| compound | space group | case | functional | result |
|---|---|---|---|---|
| Mg3NbCo8 | P3m1 | neutral Mg vacancy (next to 12 Co and 4 Mg), 36-atom cell | DFT-PBEsol | D(E) averaged from about 0.4 eV below to about 0.4 eV above E$_{F}$ 1.188 states/eV per atom; spin polarisation of the electronic states near the Fermi level -40.57 %; largest atomic spin magnetic moment 1.379 μB |
| Sn$_{4}$Zr$_{5}$ | No. 193 | - | optB88-vdW | D(E) averaged from about 0.4 eV below to about 0.4 eV above E$_{F}$ 0.621 states/eV per atom |
| SbTaTi$_{2}$ | No. 131 | neutral V$_{\mathrm{Sb}}$ center, 32-site supercell | DFT (r2SCAN) | D(E) averaged from about 0.4 eV below to about 0.4 eV above E$_{F}$ 1.281 states/eV per atom |
| (100) CuOY$_{3}$ surface | No. 63 | 7.1 Å slab | DFT (r2SCAN) | D(E) averaged from about 0.4 eV below to about 0.4 eV above E$_{F}$ 0.792 states/eV per atom |
| ordered PtS$_{0.25}$Se$_{1.25}$Te$_{0.5}$ | No. 1 | neutral Pt$_{\mathrm{Se}}$ center (site 3 of 5), 24-site supercell | rVV10 | D(E) averaged from about 0.4 eV below to about 0.4 eV above E$_{F}$ 0.291 states/eV per atom |
| Al$_{2}$Co$_{2}$IrRhTi$_{2}$ | No. 115 | - | DFT (r2SCAN) | D(E) averaged from about 0.4 eV below to about 0.4 eV above E$_{F}$ 0.306 states/eV per atom; spin polarisation of the electronic states near the Fermi level 95.76 %; largest atomic spin magnetic moment 1.284 μB |
| InPbRh$_{3}$S$_{2}$ | No. 166 | - | MN15-L | D(E) averaged from about 0.4 eV below to about 0.4 eV above E$_{F}$ 0.313 states/eV per atom |
| C$_{3}$HfMoTa$_{2}$ | No. 160 | Pb$_{\mathrm{Ta}}$ center (site 1 of 2), 1 out of 8 | HISS | D(E) averaged from about 0.4 eV below to about 0.4 eV above E$_{F}$ 0.119 states/eV per atom |
| LaScZn$_{4}$ | No. 216 | - | MS0 | D(E) averaged from about 0.4 eV below to about 0.4 eV above E$_{F}$ 0.603 states/eV per atom |
| Ge$_{3}$IrLa$_{2}$ | No. 191 | Pd$_{\mathrm{Ir}}$ center, 1 out of 4 | DFT (r2SCAN) | D(E) averaged from about 0.4 eV below to about 0.4 eV above E$_{F}$ 0.403 states/eV per atom |
| C$_{3}$Nb$_{2}$Ti | No. 12 | O$_{\mathrm{C}}$ center (site 1 of 2), 1 out of 18 | DFT (r2SCAN) | D(E) averaged from about 0.4 eV below to about 0.4 eV above E$_{F}$ 0.303 states/eV per atom |
| Ta2MoSe4Te2 | P3m1 | - | hybrid DFT (HSE06) | D(E) averaged from about 0.4 eV below to about 0.4 eV above E$_{F}$ 0.484 states/eV per atom |
| In$_{5}$PtZr | No. 123 | neutral In$_{\mathrm{i}}$ center, 28-site supercell | r2SCAN+SOC | D(E) averaged from about 0.4 eV below to about 0.4 eV above E$_{F}$ 0.450 states/eV per atom |
| Sc4SeS3 | Pm-3m | neutral S vacancy, 32-atom cell | DFT-PBEsol | D(E) averaged from about 0.4 eV below to about 0.4 eV above E$_{F}$ 0.540 states/eV per atom |
| Fe$_{3}$RuY$_{2}$ | No. 194 | Zr$_{\mathrm{Y}}$ center, 1 out of 12 | vdW-DF2 | D(E) averaged from about 0.4 eV below to about 0.4 eV above E$_{F}$ 1.127 states/eV per atom; spin polarisation of the electronic states near the Fermi level -19.20 %; net magnetic moment of the simulation cell (spin only) 23.14 μB; largest atomic spin magnetic moment 1.561 μB |
| D03 Fe$_{3}$Ga | No. 225 | Mn$_{\mathrm{Ga}}$ center, 1 out of 8 | DFT (LDA) | D(E) averaged from about 0.4 eV below to about 0.4 eV above E$_{F}$ 1.159 states/eV per atom; spin polarisation of the electronic states near the Fermi level -14.50 %; net magnetic moment of the simulation cell (spin only) 49.76 μB; largest atomic spin magnetic moment 2.391 μB |
| CuSi$_{3}$Sr | No. 107 | neutral V$_{\mathrm{Sr}}$ center, 25-site supercell | r2SCAN+D3(BJ)-ATM | D(E) averaged from about 0.4 eV below to about 0.4 eV above E$_{F}$ 0.268 states/eV per atom |
| Pt$_{5}$RhY$_{2}$ | No. 55 | neutral V$_{\mathrm{Rh}}$ center, 32-site supercell | hybrid DFT (HSE06) | D(E) averaged from about 0.4 eV below to about 0.4 eV above E$_{F}$ 0.592 states/eV per atom |
| NSnZr$_{3}$ | No. 63 | - | N12 | D(E) averaged from about 0.4 eV below to about 0.4 eV above E$_{F}$ 0.504 states/eV per atom |
| Cu$_{3}$InPd$_{4}$Sn | No. 8 | - | mBEEF | D(E) averaged from about 0.4 eV below to about 0.4 eV above E$_{F}$ 0.328 states/eV per atom |
| S$_{6}$Sc$_{5}$Y | No. 12 | - | DFT (r2SCAN) | D(E) averaged from about 0.4 eV below to about 0.4 eV above E$_{F}$ 0.521 states/eV per atom |
| C$_{3}$Nb$_{2}$Ta | No. 129 | - | DFT (r2SCAN) | D(E) averaged from about 0.4 eV below to about 0.4 eV above E$_{F}$ 0.320 states/eV per atom |
| Ge$_{5}$Si$_{2}$Sn$_{5}$ | No. 6 | - | DFT-PBEsol | D(E) averaged from about 0.4 eV below to about 0.4 eV above E$_{F}$ 0.079 states/eV per atom |
| HfPd$_{4}$Sc$_{3}$ | No. 166 | - | AM05 | D(E) averaged from about 0.4 eV below to about 0.4 eV above E$_{F}$ 0.792 states/eV per atom |